DFT results

Q: What does HSE06 on r2SCAN geometries give for an O atom (bonded to 2 In and 2 Zn; 3.40 Å from the defect) at interstitial H (charge -1; as a hydroxyl; nearest metals In at 2.7 Å, In at 2.7 Å, In at 2.9 Å, In at 3.1 Å and Zn at 3.1 Å) in amorphous In-Zn oxide (In:Zn = 1:1) (remark: such values missed their lab check; a learned potential made the glass; it may ionize in a larger cell; metals trap two of the electrons, and in HSE06 such forms are almost never as stable as charge +1; includes a lasting rearrangement of the glass)?
A: The quadrupole coupling C_Q of ¹⁷O is -2.46 MHz.

Q: What does HSE06 on r2SCAN geometries give for an O atom (bonded to 1 Ga and 3 Zn; 2.77 Å from the defect) at an O vacancy holding one H (charge +1; as H on metal; the missing O was bonded to 3 In and 1 Zn; nearest metals Zn at 1.9 Å, In at 2.0 Å, In at 2.4 Å, In at 2.4 Å and Ga at 3.5 Å) in glassy InGaZnO$_{4}$ (remark: such values missed their lab check; a learned potential made the glass)?
A: The quadrupole coupling C_Q of ¹⁷O is -3.34 MHz.

Q: What does LAK on r2SCAN geometries give for an O atom (bonded to 2 In and 1 Ga at 1.87 to 2.17 Å) in amorphous oxide with a metal composition of In:Ga:Zn = 1:1:4 (defect-free, quenched sample 1) (remark: such values missed their lab check; a learned potential made the glass)?
A: The quadrupole coupling C_Q of ¹⁷O is 3.53 MHz.

Task: estimate the HSE06 on r2SCAN geometries result for an O atom (bonded to 2 In and 1 Ga; 2.55 Å from the defect) at interstitial H (charge -1; as a hydroxyl; nearest metals Ga at 2.3 Å, In at 2.4 Å, In at 2.6 Å, Zn at 2.7 Å and In at 2.7 Å) in amorphous oxide with a metal composition of In:Ga:Zn = 4:1:1 (remark: such values missed their lab check; a learned potential made the glass; metals trap two of the electrons, and in HSE06 such forms are almost never as stable as charge +1; the sign means little, as η is near 1).
Answer: quadrupole coupling C_Q of ¹⁷O 3.65 MHz

Q: What does r2SCAN meta-GGA give for an O atom (bonded to 1 Ga and 2 Zn; 3.63 Å from the defect) at interstitial H (charge -1; as H on metal; nearest metals Zn at 1.6 Å, Zn at 1.8 Å, Zn at 1.9 Å, Zn at 3.3 Å and Zn at 3.4 Å) in amorphous gallium zinc oxide with an atomic Ga:Zn ratio of 1:5 (remark: such values missed their lab check; a learned potential made the glass; usually not the lowest form at this charge; the sign means little, as η is near 1)?
A: The quadrupole coupling C_Q of ¹⁷O is -5.14 MHz and the field-gradient asymmetry η is 0.92.

Q: What does HSE06 on r2SCAN geometries give for an O atom (bonded to 2 Ga and 1 Zn; to 2 Ga and 2 Zn without the defect; 2.53 Å from the defect) at an O vacancy holding two H (charge 0; as two H on metals; the missing O was bonded to 1 In, 1 Ga and 2 Zn; nearest metals Ga at 1.8 Å, Zn at 1.8 Å, Zn at 2.5 Å, In at 2.9 Å and Zn at 3.5 Å) in amorphous oxide with a metal composition of In:Ga:Zn = 1:3:6 (remark: such values missed their lab check; a learned potential made the glass; includes a lasting rearrangement of the glass)?
A: The quadrupole coupling C_Q of ¹⁷O is 4.75 MHz.

Task: estimate the LAK on r2SCAN geometries result for an O atom (bonded to 1 In and 3 Zn; 3.22 Å from the defect) at an O vacancy (charge 0; the missing O was bonded to 3 In and 1 Zn; nearest metals In at 2.0 Å, In at 2.0 Å, In at 2.7 Å, Zn at 2.7 Å and Zn at 2.9 Å) in amorphous indium zinc oxide with an atomic In:Zn ratio of 1:3 (remark: such values missed their lab check; a learned potential made the glass; it may ionize in a larger cell).
Answer: quadrupole coupling C_Q of ¹⁷O 4.19 MHz

Q: What does HSE06 on r2SCAN geometries give for an O atom (bonded to 3 In and 1 Zn at 1.94 to 2.19 Å) in amorphous In-Ga-Zn oxide (In:Ga:Zn = 2:1:1) (defect-free, quenched sample 2) (remark: such values missed their lab check; a learned potential made the glass)?
A: The quadrupole coupling C_Q of ¹⁷O is -1.73 MHz.

Task: estimate the LAK on r2SCAN geometries result for an O atom (bonded to 4 Ga at 1.90 to 2.11 Å) in amorphous Ga2O3 (defect-free, quenched sample 1) (remark: such values missed their lab check; a learned potential made the glass).
Answer: quadrupole coupling C_Q of ¹⁷O 1.71 MHz

Task: estimate the LAK on r2SCAN geometries result for an O atom (bonded to 3 In; 3.09 Å from the defect) at an O vacancy (charge 0; the missing O was bonded to 4 In; nearest metals In at 1.6 Å, In at 1.8 Å, In at 2.2 Å, In at 2.5 Å and In at 3.6 Å) in amorphous In2O3 (remark: such values missed their lab check; a learned potential made the glass).
Answer: quadrupole coupling C_Q of ¹⁷O -2.03 MHz

Task: estimate the HSE06 on r2SCAN geometries result for an O atom (bonded to 1 Ga and 3 Zn; 3.18 Å from the defect) at an O vacancy holding two H (charge +2; as one H on metal and a hydroxyl; the missing O was bonded to 2 Ga and 1 Zn; nearest metals Ga at 1.7 Å, Ga at 2.1 Å, Zn at 2.2 Å, Zn at 3.3 Å and Zn at 3.5 Å) in amorphous gallium zinc oxide with an atomic Ga:Zn ratio of 1:1 (remark: such values missed their lab check; a learned potential made the glass).
Answer: quadrupole coupling C_Q of ¹⁷O 3.38 MHz

Q: What does HSE06 on r2SCAN geometries give for an O atom (bonded to 4 In; to 3 In without the defect; 2.64 Å from the defect) at an O vacancy holding two H (charge 0; as two H on metals; the missing O was bonded to 4 In; nearest metals In at 2.1 Å, In at 2.2 Å, In at 2.3 Å, In at 2.3 Å and In at 3.4 Å) in amorphous oxide with a metal composition of In:Ga:Zn = 10:1:1 (remark: such values missed their lab check; a learned potential made the glass)?
A: The quadrupole coupling C_Q of ¹⁷O is 2.49 MHz.

Q: What does HSE06 on r2SCAN geometries give for an O atom (of a hydroxyl; neighbours In at 2.13 Å (which has 5 O), In at 2.16 Å (6 O); H at 0.973 Å; 0.97 Å from the defect) at interstitial H (charge +1; as a hydroxyl; nearest metals In at 2.6 Å, In at 2.7 Å, Ga at 2.9 Å, In at 3.0 Å and Ga at 3.1 Å) in amorphous In-Ga-Zn oxide (In:Ga:Zn = 3:1:2) (remark: such values missed their lab check; a learned potential made the glass)?
A: The quadrupole coupling C_Q of ¹⁷O is -6.27 MHz and the field-gradient asymmetry η is 0.58.

Q: What does LAK on r2SCAN geometries give for an O atom (bonded to 2 In and 2 Ga at 1.83 to 2.27 Å) in amorphous indium gallium oxide with an atomic In:Ga ratio of 1:2 (defect-free, quenched sample 1) (remark: such values missed their lab check; a learned potential made the glass)?
A: The quadrupole coupling C_Q of ¹⁷O is -1.52 MHz.

Q: What does r2SCAN meta-GGA give for an O atom (bonded to 1 Ga and 2 Zn; 3.56 Å from the defect) at interstitial H (charge +1; as a hydroxyl; nearest metals Zn at 2.6 Å, In at 2.6 Å, In at 2.8 Å, Zn at 2.8 Å and Ga at 3.0 Å) in amorphous oxide with a metal composition of In:Ga:Zn = 1:1:2 (remark: such values missed their lab check; a learned potential made the glass)?
A: The quadrupole coupling C_Q of ¹⁷O is 4.47 MHz and the field-gradient asymmetry η is 0.29.

Task: estimate the HSE06 on r2SCAN geometries result for an O atom (bonded to 3 Ga; to 3 Ga and 1 Zn without the defect; 3.35 Å from the defect) at an O vacancy (charge +2; the missing O was bonded to 2 Ga and 1 Zn; nearest metals Zn at 2.6 Å, Ga at 2.9 Å, Ga at 3.0 Å, Ga at 3.1 Å and Ga at 3.2 Å) in amorphous gallium zinc oxide with an atomic Ga:Zn ratio of 2:1 (remark: such values missed their lab check; a learned potential made the glass).
Answer: quadrupole coupling C_Q of ¹⁷O 4.47 MHz

Task: estimate the r2SCAN meta-GGA result for an O atom (bonded to 4 In; 3.76 Å from the defect) at an O vacancy holding two H (charge 0; as two H on metals; the missing O was bonded to 1 In and 2 Zn; nearest metals Zn at 2.2 Å, In at 2.2 Å, Zn at 2.4 Å, In at 2.9 Å and Zn at 3.2 Å) in amorphous oxide with a metal composition of In:Ga:Zn = 2:1:3 (remark: such values missed their lab check; a learned potential made the glass).
Answer: quadrupole coupling C_Q of ¹⁷O -1.77 MHz and field-gradient asymmetry η 0.56

Task: estimate the HSE06 on r2SCAN geometries result for an O atom (bonded to 2 In and 1 Ga; 3.64 Å from the defect) at an O vacancy (charge 0; the missing O was bonded to 1 In and 1 Ga; nearest metals Ga at 1.6 Å, In at 1.7 Å, Ga at 2.8 Å, Zn at 3.0 Å and Ga at 3.7 Å) in amorphous In-Ga-Zn oxide (In:Ga:Zn = 1:4:1) (remark: such values missed their lab check; a learned potential made the glass).
Answer: quadrupole coupling C_Q of ¹⁷O 5.46 MHz

Task: estimate the r2SCAN meta-GGA result for an O atom (bonded to 3 In and 1 Zn; 2.68 Å from the defect) at an O vacancy holding two H (charge +2; as one H on metal and a hydroxyl; the missing O was bonded to 1 In and 3 Zn; nearest metals Zn at 1.8 Å, In at 2.0 Å, Zn at 2.4 Å, Zn at 2.4 Å and In at 3.6 Å) in amorphous In-Ga-Zn oxide (In:Ga:Zn = 5:1:6) (remark: such values missed their lab check; a learned potential made the glass; includes a lasting rearrangement of the glass).
Answer: quadrupole coupling C_Q of ¹⁷O -1.59 MHz and field-gradient asymmetry η 0.72

Task: estimate the r2SCAN meta-GGA result for an O atom (bonded to 3 In and 1 Ga; 2.78 Å from the defect) at interstitial H (charge -1; as H on metal; nearest metals In at 1.8 Å, In at 1.9 Å, Ga at 2.7 Å, Ga at 3.2 Å and In at 3.4 Å) in amorphous oxide with a metal composition of In:Ga:Zn = 2:2:1 (remark: such values missed their lab check; a learned potential made the glass; usually not the lowest form at this charge).
Answer: quadrupole coupling C_Q of ¹⁷O 3.13 MHz and field-gradient asymmetry η 0.17

Task: estimate the r2SCAN meta-GGA result for an O atom (neighbours Ga at 1.89 Å (which has 5 O), Zn at 1.97 Å (4 O), In at 2.02 Å (4 O); 3.06 Å from the defect) at an O vacancy holding two H (charge 0; as two H on metals; the missing O was bonded to 2 In, 1 Ga and 1 Zn; nearest metals In at 1.6 Å, Ga at 1.8 Å, Zn at 2.7 Å, In at 3.3 Å and Ga at 3.8 Å) in amorphous oxide with a metal composition of In:Ga:Zn = 1:3:2 (remark: such values missed their lab check; a learned potential made the glass; the structure isn't a minimum in HSE06; includes a lasting rearrangement of the glass).
Answer: quadrupole coupling C_Q of ¹⁷O 4.74 MHz and field-gradient asymmetry η 0.29

Q: What does HSE06 on r2SCAN geometries give for an O atom (bonded to 2 In, 1 Ga and 1 Zn; 3.16 Å from the defect) at interstitial H (charge -1; as a hydroxyl; nearest metals Zn at 2.3 Å, Zn at 2.4 Å, Ga at 2.5 Å, Ga at 2.6 Å and In at 2.6 Å) in amorphous oxide with a metal composition of In:Ga:Zn = 3:1:1 (remark: such values missed their lab check; a learned potential made the glass; it may ionize in a larger cell; metals trap two of the electrons, and in HSE06 such forms are almost never as stable as charge +1)?
A: The quadrupole coupling C_Q of ¹⁷O is -2.22 MHz.

Task: estimate the r2SCAN meta-GGA result for an O atom (bonded to 2 In and 2 Zn; 3.85 Å from the defect) at interstitial H (charge -1; as a hydroxyl; nearest metals Ga at 2.4 Å, In at 2.4 Å, In at 2.7 Å, Ga at 2.9 Å and In at 2.9 Å) in amorphous oxide with a metal composition of In:Ga:Zn = 5:1:3 (remark: such values missed their lab check; a learned potential made the glass; the structure isn't a minimum in HSE06; metals trap two of the electrons, and in HSE06 such forms are almost never as stable as charge +1; includes a lasting rearrangement of the glass).
Answer: quadrupole coupling C_Q of ¹⁷O 1.88 MHz and field-gradient asymmetry η 0.77

Q: What does LAK on r2SCAN geometries give for an O atom (bonded to 2 In and 1 Ga; 2.78 Å from the defect) at an O vacancy (charge +2; the missing O was bonded to 4 In; nearest metals In at 2.3 Å, In at 2.3 Å, In at 2.5 Å, In at 3.0 Å and In at 3.2 Å) in amorphous In-Ga oxide (In:Ga = 3:1) (remark: such values missed their lab check; a learned potential made the glass; includes a lasting rearrangement of the glass)?
A: The quadrupole coupling C_Q of ¹⁷O is 5.05 MHz.

Q: What does LAK on r2SCAN geometries give for an O atom (bonded to 3 Ga and 1 Zn; 2.56 Å from the defect) at an O vacancy holding two H (charge +2; as one H on metal and a hydroxyl; the missing O was bonded to 2 Ga and 1 Zn; nearest metals Ga at 1.8 Å, Ga at 1.9 Å, Zn at 2.3 Å, Zn at 2.7 Å and Zn at 3.6 Å) in amorphous gallium zinc oxide with an atomic Ga:Zn ratio of 1:2 (remark: such values missed their lab check; a learned potential made the glass)?
A: The quadrupole coupling C_Q of ¹⁷O is -2.57 MHz.

Task: estimate the r2SCAN meta-GGA result for an O atom (bonded to 3 In and 1 Ga; 3.89 Å from the defect) at interstitial H (charge +1; as a hydroxyl; nearest metals In at 2.6 Å, In at 2.7 Å, In at 2.7 Å, In at 3.0 Å and Ga at 3.0 Å) in amorphous In-Ga oxide (In:Ga = 1:1) (remark: such values missed their lab check; a learned potential made the glass; includes a lasting rearrangement of the glass).
Answer: quadrupole coupling C_Q of ¹⁷O 2.43 MHz and field-gradient asymmetry η 0.84

Q: What does HSE06 on r2SCAN geometries give for an O atom (bonded to 1 In, 1 Ga and 1 Zn; 3.68 Å from the defect) at an O vacancy (charge 0; the missing O was bonded to 1 In and 2 Ga; nearest metals In at 1.6 Å, Ga at 1.7 Å, Ga at 2.1 Å, Ga at 3.5 Å and Ga at 3.7 Å) in amorphous In-Ga-Zn oxide (In:Ga:Zn = 1:2:1) (remark: such values missed their lab check; a learned potential made the glass; the sign means little, as η is near 1)?
A: The quadrupole coupling C_Q of ¹⁷O is -4.14 MHz.

Q: What does r2SCAN meta-GGA give for an O atom (bonded to 2 In and 1 Ga; 2.24 Å from the defect) at interstitial H (charge -1; as H on metal; nearest metals In at 1.8 Å, In at 2.0 Å, Ga at 2.1 Å, In at 2.6 Å and In at 3.5 Å) in amorphous oxide with a metal composition of In:Ga:Zn = 4:2:3 (remark: such values missed their lab check; a learned potential made the glass; usually not the lowest form at this charge)?
A: The quadrupole coupling C_Q of ¹⁷O is 5.86 MHz and the field-gradient asymmetry η is 0.20.